Calculated properties

With DFT-PBE, we obtain for the (11-20) surface of InGaO3 (R3c) (5.3 Å film) an electron affinity of 5.42 eV.
Calculations on a neutral tungsten antisite on the sulfur site in a sheet of WSSe (36-atom cell) with DFT-PBE (remark: doubtful) yield an electron affinity of 3.98 eV.
With DFT-PBEsol, we obtain for the (100) surface of Ga2AlAs2Sb (Pmn2_1) (6.2 Å film) an electron affinity of 4.92 eV.
With DFT-PBEsol, we obtain for the (11-20) surface of Ga2AlP3 (P3m1) (7.8 Å film) an electron affinity of 4.28 eV.
Calculations on a (010)-oriented film of ordered In0.5Ga0.5N (about 12 Å thick (on the ordered crystal's own axes), with Y for the outermost In) with rSCAN yield an electron affinity of 2.20 eV.
With rVV10, we obtain for an ultrathin sheet of ordered In0.5Ga0.5S (P6_3mc) (4 layers) (remark: doubtful) an electron affinity of 5.74 eV.
With DFT-PBE, we obtain for the (10-10) surface of aluminium nitride (8.1 Å film) an electron affinity of 3.10 eV. Experimentally, AlN (P63mc) has an electron affinity of 1.9 eV.
Calculations on the (100) surface of theta-aluminium oxide (17.4 Å film) with HSE06+D3(BJ) yield an electron affinity of 2.19 eV. In the lab, Al2O3 (phase not stated) shows an electron affinity of 1 eV.